CaZrO2Se (P4/mmm) by LDA → calculated minimum vertical band gap 2.342 eV